DFT results

DFT-PBEsol predicts that Sb substituting for Sn in CoSn2 [I4/mcm] (1 in 16) has an energy of substitution of 0.22 eV.